DFT results

When one Pt atom on suspended single-layer 1H-MoSe2 with two adjacent Se2 double vacancies, each an empty column (where it lands) is calculated with r2SCAN+rVV10, the Pt Bader charge is -0.49 e, the Hirshfeld spin population of Pt, N↑ − N↓ is 0.00 Bohr magnetons, the total magnetic moment is 0 Bohr magnetons, the nearest-neighbour Pt–Mo distance is 2.42 angstrom and the nearest-neighbour Pt–Se distance is 2.57 angstrom.
When Pt on W's site at the coherent twin boundary on (112) in cubic tungsten (#229) is calculated with DFT (r2SCAN), the Q_Bader(Pt), site nearest the fault plane is -1.27 e, the nearest-neighbor distance of Pt on the site nearest the fault plane is 2.769 angstrom, the Q_Bader(Pt), far from the fault is -1.28 e, the shortest interatomic distance to Pt at a site far from the fault is 2.784 angstrom and the V_rel (far from the fault) is -0.3 Å3.
When Pt on Ir's site at the intrinsic stacking fault on (111) in cubic iridium (#225) is calculated with DFT (r2SCAN), the Q_Bader(Pt), site nearest the fault plane is -0.18 e, the nearest-neighbor distance of Pt on the site nearest the fault plane is 2.737 angstrom, the Q_Bader(Pt), far from the fault is -0.17 e, the shortest interatomic distance to Pt at a site far from the fault is 2.74 angstrom and the V_rel (far from the fault) is 1.0 Å3.
We ran r2SCAN+rVV10 on a single Pt adatom on suspended graphene with one C vacancy, biaxially stretched by 2% (where it lands) and found that its Pt Bader charge is 0.33 e, its Hirshfeld spin population of Pt, N↑ − N↓ is 0.00 Bohr magnetons, its total magnetic moment is 0 Bohr magnetons and its nearest-neighbour Pt–C distance is 1.91 angstrom.
We ran r2SCAN+rVV10 on single Pt atom on freestanding 1H-MoTe2 monolayer with one Te vacancy in the top Te layer (where it lands from above) and found that its Pt Bader charge is -0.62 e, its Hirshfeld spin population of Pt, N↑ − N↓ is 0.00 Bohr magnetons, its total magnetic moment is 0 Bohr magnetons and its nearest-neighbour Pt–Mo distance is 2.61 angstrom.
We ran DFT (r2SCAN) on Pt on Al's site in TiAl3 (I4/mmm) (the lowest of the inequivalent sites) and found that its net Bader charge of platinum is -3.27 e, its local magnetic moment on Pt is 0.0 Bohr magnetons, its defect relaxation volume is -0.9 Å3, its shortest Pt-Al interatomic distance is 2.66 angstrom and its shortest Pt-Ti interatomic distance is 2.89 angstrom.
When Pt on Ru's site at the coherent twin boundary on (10-12) in Ru (P63/mmc) is calculated with DFT (r2SCAN), the Pt Bader charge, tighter site in the fault plane is -0.58 e, the Pt nearest-neighbour distance at the tighter fault-plane site is 2.57 angstrom, the Q_Bader(Pt), far from the fault is -0.57 e, the shortest interatomic distance to Pt at a site far from the fault is 2.671 angstrom and the V_rel (far from the fault) is 1.5 Å3.
When a surface Pt atom (bonded to 9 Pt, and to O of the adsorbate; 0.1 Å above the adsorbate-free surface's top heavy atom; one of 3 alike) beside the adsorbed product of the step MoO2Cl2 → MoOCl2* + O* on clean Pt(111) surface (coverage 0.94 per nm²) is calculated with r2SCAN on r2SCAN+rVV10 geometries (remark: the program warned about the relaxation's electronic state; the product may have lower forms), the Bader effective charge of platinum in the ground state is 0.20 e and the net Bader charge of the core-ionized platinum atom, core-hole charge included is 0.21 e.
We ran r2SCAN+rVV10 on free-standing h-BN monolayer with one hexagonal ring removed and its 6 rim atoms each terminated with one H, plus one Pt adatom (where it lands) and found that its Pt Bader charge is -0.09 e, its Hirshfeld spin population of Pt, N↑ − N↓ is 0.00 Bohr magnetons, its total magnetic moment is 0 Bohr magnetons, its nearest-neighbour Pt–N distance is 2.00 angstrom and its nearest-neighbour Pt–B distance is 2.22 angstrom.
When migration of the platinum interstitial in cubic tantalum carbide (#225) is calculated with DFT (r2SCAN), the Q_B(Pt, TS) from Bader charge analysis is -0.51 e, the Pt magnetic moment at the saddle point is 0.0 Bohr magnetons, the relaxation volume at the saddle point is 28.0 Å3, the d_min(Pt-C) at the TS is 1.96 angstrom and the d_min(Pt-Ta) at the TS is 2.27 angstrom.
We ran DFT (r2SCAN) on Pt on Mo's site at the coherent twin boundary on (112) in cubic molybdenum (#229) and found that its Q_Bader(Pt), site nearest the fault plane is -1.35 e, its nearest-neighbor distance of Pt on the site nearest the fault plane is 2.758 angstrom, its Q_Bader(Pt), far from the fault is -1.36 e, its shortest interatomic distance to Pt at a site far from the fault is 2.784 angstrom and its V_rel (far from the fault) is -0.3 Å3.
When Pt on Cu's site at the top of the slip by 1/6[11-2] on (111) in Cu (Fm-3m) is calculated with DFT (r2SCAN), the Q_Bader(Pt), site nearest the fault plane is -0.73 e, the nearest-neighbor distance of Pt on the site nearest the fault plane is 2.527 angstrom, the Q_Bader(Pt), far from the fault is -0.74 e, the shortest interatomic distance to Pt at a site far from the fault is 2.57 angstrom and the V_rel (far from the fault) is 4.8 Å3.
When Pt on Ta's site at the stacking fault on (0001) in hexagonal tantalum disilicide (#180) (with a shift of 1/6[2-1-10]) is calculated with DFT (r2SCAN), the Q_Bader(Pt), site nearest the fault plane is -1.04 e, the nearest-neighbor distance of Pt on the site nearest the fault plane is 2.562 angstrom, the Q_Bader(Pt), far from the fault is -1.04 e, the shortest interatomic distance to Pt at a site far from the fault is 2.612 angstrom and the V_rel (far from the fault) is -1.3 Å3.
When migration of the platinum interstitial in orthorhombic titanium disilicide (#70) (axes a < b < c) is calculated with DFT (r2SCAN), the Bader charge of Pt in the lowest-energy configuration is -2.92 e, the magnetic moment of the platinum atom in the minimum-energy configuration is 0.0 Bohr magnetons, the ΔV_rel (ground state) is 27.8 Å3, the shortest Pt-Si distance in the lowest-energy state is 2.23 angstrom and the shortest Pt-Ti distance in the lowest-energy state is 2.64 angstrom.
When platinum diffusing by the vacancy mechanism in cubic zirconium nitride (#225) (on N's site, paired with a vacancy of N) is calculated with DFT (r2SCAN), the Bader charge of Pt in the lowest-energy configuration is -1.80 e, the magnetic moment of the platinum atom in the minimum-energy configuration is 0.0 Bohr magnetons, the ΔV_rel (ground state) is 17.6 Å3 and the shortest Pt-Zr distance in the lowest-energy state is 2.50 angstrom.
When a Pt atom (bonded to 12 Pt at 2.74 to 2.85 Å; 4.6 Å into the electrode from the electrode's outer plane) in a stack of monoclinic HfO2(010) between Pt(111) electrodes is calculated with DFT (r2SCAN) (remark: one small model of the interface), the Bader atomic charge Q_B(Pt) in the electronic ground state is 0.01 e.
We ran DFT (r2SCAN) on migration of the platinum interstitial in cubic titanium carbide (#225) and found that its Bader charge of Pt in the lowest-energy configuration is -0.86 e, its magnetic moment of the platinum atom in the minimum-energy configuration is 0.0 Bohr magnetons, its ΔV_rel (ground state) is 23.4 Å3, its shortest Pt-C distance in the lowest-energy state is 2.06 angstrom and its shortest Pt-Ti distance in the lowest-energy state is 2.39 angstrom.
We ran DFT (r2SCAN) on Pt migration by the vacancy mechanism in WSi2 (I4/mmm) (on Si's site, paired with a vacancy of Si) and found that its Bader charge of Pt in the lowest-energy configuration is -1.13 e, its magnetic moment of the platinum atom in the minimum-energy configuration is 0.0 Bohr magnetons, its ΔV_rel (ground state) is 3.2 Å3, its shortest Pt-Si distance in the lowest-energy state is 2.46 angstrom and its shortest Pt-W distance in the lowest-energy state is 2.63 angstrom.
When one Pt atom on suspended single-layer 1H-MoS2 with two adjacent S2 double vacancies, each an empty column (where it lands) is calculated with r2SCAN+rVV10, the Pt Bader charge is -0.40 e, the Hirshfeld spin population of Pt, N↑ − N↓ is 0.00 Bohr magnetons, the total magnetic moment is 0 Bohr magnetons and the nearest-neighbour Pt–Mo distance is 2.56 angstrom.
When Pt migration by the interstitial mechanism in TiAlN2 (I41/amd) (an ordered alloy) is calculated with DFT (r2SCAN), the Q_B(Pt, TS) from Bader charge analysis is -0.41 e, the Pt magnetic moment at the saddle point is 0.0 Bohr magnetons, the relaxation volume at the saddle point is 29.9 Å3, the d_min(Pt-N) at the TS is 1.88 angstrom, the d_min(Pt-Al) at the TS is 2.11 angstrom and the d_min(Pt-Ti) at the TS is 2.20 angstrom.
When an Pt atom occupying an Ta site in amorphous Ta4N5 (mean over sites) is calculated with DFT (r2SCAN) (remark: a learned potential made the glass), the Pt Bader charge is -0.30 e, the QTAIM atomic volume of Pt is 20.5 Å3, the magnetic moment of Pt is 0.0 Bohr magnetons and the shortest Pt–X distance (X = any atom) is 2.07 angstrom.
When a Pt atom (bonded to 8 C) of intact adsorbed Pt(MeCp)Me3 on bare amorphous InGaZnO4 (coverage 0.86 per nm²) is calculated with r2SCAN on r2SCAN+rVV10 geometries (remark: one small patch, and a learned potential made the glass), the Bader effective charge of platinum in the ground state is 0.48 e, the net Bader charge of the core-ionized platinum atom, core-hole charge included is 0.46 e and the core-hole-induced increase in the adsorbate's Bader electron count (overestimates CT) is 0.15.
We ran DFT (r2SCAN) on an Pt atom dissolved interstitially in amorphous TiN (relaxed from the largest voids, mean over sites) (remark: a learned potential made the glass) and found that its Bader charge of Pt at its equilibrium site is -1.18 e, its volume of the Bader basin of Pt at its resting site is 23.6 Å3, its local moment on the Pt atom at its resting site is 0.0 Bohr magnetons and its separation of the platinum atom from its closest neighbor in the relaxed state is 2.27 angstrom.
When a Pt atom (bonded to 4 C, and to Si of the surface) of intact adsorbed Pt(MeCp)Me3 on bare Si(100) in the p(2×2) buckled-dimer reconstruction (coverage 0.85 per nm²) is calculated with r2SCAN on r2SCAN+rVV10 geometries (remark: partly dissociated, with a bond stretched by over 18%; at best metastable, as a reacted form is lower; less sure, as electrons probably drifted into a level that the hole pulls down), the net Bader charge of the core-ionized platinum atom, core-hole charge included is 0.19 e and the core-hole-induced increase in the adsorbate's Bader electron count (overestimates CT) is 0.45.